Computed values

amorphous InGaZnO4 of low density (5.53 g/cm³), O atom (neighbours Ga at 1.81 Å (which has 4 O), Zn at 1.99 Å (4 O), In at 2.06 Å (4 O); 1.8 Å from the defect) at an O vacancy (charge +2; the missing O was bonded to 3 In and 1 Ga; nearest metals Ga at 2.1 Å, In at 2.4 Å, In at 2.4 Å, In at 2.6 Å and In at 3.1 Å) | r2SCAN ΔSCF (remark: not checked against measurements; a learned potential made the glass; without the cell's charged background, about 0.2 eV higher per unit of positive charge) | core-level O 1s binding-energy shift (relative to its element's mean in the defect-free film) 0.86 eV
Al-doped rutile TiO$_{2}$ with 2 Al replacing Ti and 1 O vacancy per 8 formula units, film orientation: (101), biaxial strain: +1%, configuration: lowest-energy found, space group: P1, axes: ideal rutile, single domain, T: 0 K, strain fixed | PBEsol (remark: the same calculation in r2SCAN+rVV10 missed its lab check; undoped rutile TiO2 comes out much too soft) | lowest principal static permittivity 25.6 | middle principal static permittivity 30.8 | highest principal static permittivity 85.1
distorted cubic TaN(100) without adsorbates, C atom (in C3H9Si; bonded to 3 H and Si; C-Si 1.89 Å; one of 2 alike) of reacted SiMe3Cl (split into C3H9Si (on Ta) and Cl (on Ta)), surface coverage 0.65 nm⁻² | r2SCAN+rVV10 (remark: the thin slab distorts; the surface is metastable, as it has a lower form; other products may be lower) | shortest bond length C-H 1.09 Å | longest bond length C-H 1.10 Å | height above the adsorbate-free surface's top heavy atom 3.0 Å
interstitial Si in amorphous Ta$_{36}$Si$_{14}$N$_{50}$, inserted into the largest voids, then relaxed, average over sites | r2SCAN (remark: a learned potential made the glass) | Bader charge of Si (at the easiest hop's saddle) 1.51 e | Bader volume of Si (at the easiest hop's saddle) 11.0 Å³ | magnetic moment of Si (at the easiest hop's saddle) 0.0 μB | distance from Si to its nearest atom (at the easiest hop's saddle) 1.73 Å
second intermediate in the aqueous cleavage of the Si-O bond of Si(OSiH3)3-OH (a cluster model of SiO2) by water, 3 further explicit waters, in pure water, associative path; at this point: adduct | B3LYP-D4/C-PCM | Si-O distance (bond to the leaving group) 1.694 Å
reaction Ni(CH2CHCH2)2(g) + SiH3CH3(g) → NiSi(s) + 7/2 C2H2(g) + 9/2 H2(g) | r2SCAN+rVV10//rev-vdW-DF2 (remark: this method missed its lab check, putting depositions too far uphill) | electronic reaction energy 7.71 eV | reaction free energy with each gas at 1 bar (200 °C) 3.05 eV | reaction free energy with each gas at 1 bar (300 °C) 2.26 eV | reaction free energy with each gas at 1 bar (400 °C) 1.46 eV
diamond cubic Si in Fd-3m, B on Si's site next to a vacancy of Si, charge -1, spin 1, about C3v symmetry | DD-PBE0 on HSE06 geometries (remark: such values missed their lab check; not corrected for spin contamination) | zero-field splitting D (spin-spin part only) 755 MHz | size of the zero-field splitting E (spin-spin part only) 0.00 MHz
a-SiO$_{2}$ with F at an areal density of 4.1 × 10¹⁴ cm⁻², etch step (*O)2SiF2 + CH3F(g) → (*O)SiF3 + *OCH3 (CH3F breaking the Si-O back bond), Si center, neighbors before reaction F (1.56 Å), F (1.58 Å), O (1.60 Å) and O (1.61 Å), scission of the 1.61 Å bond, 1.45 nm² cell | HSE06-D3(BJ)//r2SCAN+rVV10 with a CCSD(T) cluster correction (remark: r2SCAN+rVV10 missed its lab check on barriers; one patch of a glass that a learned potential made; one site of one small amorphous model; the surface is metastable, as it has a lower form) | activation barrier (from the adsorbed state) 2.66 eV | transition-state energy (relative to the separated reactants) 2.38 eV | reverse barrier 2.68 eV | overall barrier (largest rise from any state to a later one) 2.66 eV
amorphous InGaZnO_x (In/Ga/Zn molar ratio 10/1/1), In atom (bonded to 6 O; 3.55 Å from the defect) at interstitial H (charge -1; as H on metal; nearest metals In at 1.8 Å, In at 1.8 Å, In at 3.2 Å, In at 3.3 Å and In at 3.5 Å) | HSE06 on r2SCAN geometries (remark: such values missed their lab check, which had only other elements; a learned potential made the glass; usually not the lowest form at this charge; includes a lasting rearrangement of the glass) | quadrupole coupling C_Q of ¹¹⁵In 135 MHz
a shorted capacitor of polar (Pca21) Hf0.5Zr0.5O2 (001) between W(110) electrodes, 8 cation planes thick, ordered alloy, bcc W strained to fit the film, abrupt single-domain model, polarization counted from cubic fluorite, with 1/2 O added for each outermost cation at its top interface, polarized away from the top interface | RPBE on r2SCAN+rVV10 geometries (remark: not checked against measurements) | shift of the top interface's electron barrier from the stoichiometric interface's 0.05 eV
gas-phase reaction In(CH$_{3}$)$_{3}$ + N$_{2}$H$_{4}$ → In(NH$_{2}$NH)(CH$_{3}$)$_{2}$ + CH$_{4}$ | CCSD(T)//ωB97X-D3(BJ) (remark: the same calculation in ωB97M-V missed its lab check on activation energies; its basis overbinds saddles with such heavy atoms, so the barrier is probably too low) | activation enthalpy at 298 K (from separated reactants, singlet path) 61.8 kJ/mol
gas-phase DEA channel Si$_{2}$H$_{5}$(NiPr$_{2}$) + e⁻ → NiPr$_{2}$⁻ + Si$_{2}$H$_{5}$, parent molecule: (diisopropylamino)disilane | PBE0-D3(BJ)//ωB97X-D3(BJ) (remark: not checked against measurements) | thermochemical threshold energy at 0 K 2.81 eV
reaction Ru(PhEt)(chd)* → Ru(cyclo[C(CHCH3)CHCHCHCHCH])(chd)* + H* on Ru(0001) precovered with 5.0 O per nm², 1.59 nm² cell, PhEt: ethylbenzene, chd: 1,3-cyclohexadiene | harmonic transition-state theory on r2SCAN+rVV10//rev-vdW-DF2 (remark: the same calculation in rev-vdW-DF2 missed its lab check on clean surfaces' barriers; may be too fast, as any rise to the separated fragments isn't counted) | log10 of the forward rate constant in s⁻¹ (200 °C) 9.1 | log10 of the forward rate constant in s⁻¹ (300 °C) 9.7 | log10 of the forward rate constant in s⁻¹ (400 °C) 10.2
β-Si3N4(0001) with 6.0 OH and 6.0 NH per nm², carrying the product of O-H* + Ru(EtCp)2 → O-Ru(EtCp)* + EtCpH, reaction Ru(EtCp)* + H2 → RuH(EtCp)* + H* (with that H on an atom that held the fragment), surface cell area 1.50 nm² | r2SCAN+rVV10 (remark: the slab has a lower form) | H-O distance at the transition state (a bond that the reaction forms) 1.22 Å | Ru-H distance at the transition state (a bond that the reaction forms) 1.75 Å | H-H distance at the transition state (a bond that the reaction breaks) 1.11 Å | lower bound on the transition state's imaginary frequency 1107 cm-1 | zero-point correction to the transition-state energy (relative to the separated reactants) 0.08 eV
amorphous In2O3, In atom (bonded to 6 O; 3.67 Å from the defect) at interstitial H (charge -1; as a hydroxyl; nearest metals In at 2.2 Å, In at 2.4 Å, In at 2.5 Å, In at 3.0 Å and In at 3.4 Å) | LAK on r2SCAN geometries (remark: such values missed their lab check, which had only other elements; a learned potential made the glass; it may ionize in a larger cell; metals trap two of the electrons, and in HSE06 such forms are almost never as stable as charge +1) | quadrupole coupling C_Q of ¹¹⁵In -188 MHz
acid hydrolysis of the Si–N bond in the silicon nitride cluster model Si(NH$_{2}$)(OH)$_{2}$-NHSiH$_{3}$ by H$_{3}$O⁺ in aqueous solution, associative attack at 1 molar etchant, with 3 more water molecules included explicitly | LC-ωPBE-D3(BJ)/SMD//B3LYP-D4 (remark: this method missed its lab check; the change with temperature is unreliable; ωB97M-V's Si-N barriers are far below those from measured etch rates) | log10 of the Eyring rate per bond in s⁻¹ (80 °C, 1 mol/L of etchant) 9.8 | log10 of the Eyring rate per bond in s⁻¹ (160 °C, 1 mol/L of etchant) 8.6
zinc-blende indium monophosphide, V$_{P}$, spin state with total moment 0 μB for defect charge +3 and 1 μB for defect charge +2 | HSE06 (remark: one charge is never the lowest (negative U)) | transition level above valence band (+3/+2) 0.46 eV | transition level below conduction band (+3/+2) 0.89 eV
zinc-blende GaAs in F-43m, interstitial N, charge +1, atom: As with 1 N at 1.90 Å and 3 Ga at 2.45 to 2.64 Å, 1.9 Å from the defect | HSE06 ΔSCF on r2SCAN geometries (remark: such values missed their lab check; one k-point can split like atoms by about 0.3 eV) | core-level As 3d binding-energy shift (relative to the perfect crystal) 1.03 eV
gaseous MnO3, name: manganese trioxide | PBE0-D3(BJ)//ωB97X-D3(BJ) (remark: not checked against measurements; the double hybrid and the other functionals disagree) | adiabatic ionization energy (the cation is rearranged) 10.18 eV | anion vertical detachment energy 3.49 eV
symmetric Σ = 11 [1$\bar{1}$0] tilt boundary on the (113) plane of b.c.c. Fe | PBEsol (remark: not checked against measurements) | work of separation 4.64 J/m²
CHCHCHCHCCHO + O → CCHCHCHCCHO + OH reaction with all species adsorbed on Ir(211) | rev-vdW-DF2 (remark: this method missed its lab check; a much lower path may exist) | activation barrier from the separately adsorbed reactants 2.43 eV
formation of Mo(H$_{2}$O)(NH$_{2}$)* from Mo(NH$_{3}$)(OH)* on the Mo/N-terminated (001) surface of β-Mo$_{2}$N | rev-vdW-DF2 (remark: this method missed its lab check; only an estimate, as no saddle converged; further bonds break past the saddle) | activation barrier from the adsorbed reactant 1.17 eV
wurtzite aluminium nitride in P6$_{3}$mc, O$_{N}$, q = +1, defect density 1×10²⁰ cm⁻³, without phonon-carrier scattering | r2SCAN + T-matrix and Boltzmann transport (remark: this method missed its lab check on dopants that give free carriers; the defect's scattering is probably a little low) | lattice thermal conductivity at 300 K (perpendicular to c) 309 W/(m K) | lattice thermal conductivity at 300 K (along c) 278 W/(m K)
interstitial O in non-crystalline In-Ga oxide of metal ratio In:Ga = 1:5, site relaxing to a peroxide at q = 0, first O: d(O–Ga) = 1.95, 1.98 Å, second O: d(O–Ga) = 1.92 Å, d(O–In) = 2.58 Å | HISS (remark: a learned potential made the glass; not checked against measurements, and a related check on crystals missed; one site in one model) | transition level below conduction band (0/-2) 2.00 eV | transition level above valence band (0/-2) 2.12 eV
Pca2₁ Hf$_{0.5}$Zr$_{0.5}$O$_{2}$ with 12.5% Bi on cation sites, compensated by vacancies on 3.12% of O sites, relaxed lattice parameters and positions (zero stress), one Hf$_{14}$Zr$_{14}$Bi$_{4}$O$_{62}$ SQS, no configurational averaging | LDA (remark: not checked against measurements) | mean optical permittivity 5.55
gas-phase reaction Ir(thd)(cod) + H2 → IrH(cod) + Hthd, cod: 1,5-cyclooctadiene, thd: 2,2,6,6-tetramethyl-3,5-heptanedionato | ωB97M-V | magnitude of the transition state's imaginary frequency 707 cm-1 | H-H distance in the transition state (breaking bond) 0.945 Å | Ir-O distance in the transition state (breaking bond) 3.053 Å | O-H distance in the transition state (forming bond) 1.398 Å | Ir-H distance in the transition state (forming bond) 1.708 Å
B(OMe)3 adsorbed on bare Cu(111), molecular adsorbate, areal density 1.14 nm⁻² | r2SCAN+rVV10 | shortest nonbonded distance from adsorbate H to surface Cu 2.49 Å
dissociative ionization of gas-phase RuH$_{2}$Cl$_{2}$ by electron impact to give RuHCl$_{2}$⁺ + H + 2e⁻ | B2GP-PLYP-D3(BJ)//ωB97X-D3(BJ) (remark: not checked against measurements) | thermochemical threshold energy at 0 K 11.97 eV
isolated slab with 5 metal-atom layers built from bulk ferroelectric Pca21 Hf$_{0.5}$Zr$_{0.5}$O$_{2}$ in the (111) orientation, P along c, Hf and Zr ordered on alternate planes, F substituted for 1 O per 45 Å² on each face, 2 F per O removed | LDA on r2SCAN+rVV10 geometries (remark: not checked against measurements; includes the effect of the field from its faces' net charge) | excess energy per surface area (mean of both faces, relative to the crystal and free HF and H2O at 0 K) 0.715 J/m² | energy relative to the bulk monoclinic (P21/c) phase and free HF and H2O at 0 K 245.9 meV per cation | energy change from the bare film (per O replaced by 2 F, taking up HF and giving off H2O, negative if favorable) -2.480 eV
dissociative ionization of gas-phase AsFBr by electron impact to give AsBr⁺ + F + 2e⁻ | CCSD(T)//ωB97X-D3(BJ) (remark: not checked against measurements) | thermochemical threshold energy at 0 K 13.02 eV
wurtzite GaN in P63mc, Na on Ga's site, charge -2 | PBEsol | distance from Na to N (the 3 nearest N) 2.17 Å | stretching force constant between Na and N (the 3 nearest N) 5.1 eV/Å² | distance from Na to N (the 4th nearest N) 2.20 Å | stretching force constant between Na and N (the 4th nearest N) 4.4 eV/Å²
SiHF adsorption on Ru/Si-terminated CsCl-type RuSi(110) | rev-vdW-DF2 | shortest bond from adsorbate Si to surface Ru 2.44 Å | shortest bond from adsorbate Si to surface Si 2.87 Å | F-Si bond length within the adsorbate 1.63 Å | Si-H bond length within the adsorbate 1.50 Å